carborundum [F-43m], substitutional Ta on the Si site at the C-core 30° Shockley partial, Burgers vector 1/6⟨112⟩, line along ⟨110⟩, glide plane (111), core structure: glide set, with its core atoms paired along the line, one defect per 12.3 Å of line
functional: HSE06 on r2SCAN geometries
remark: the same calculation in r2SCAN missed its lab check in Si
binding energy to the dislocation (positive if they attract, charge +1): 0.95 eV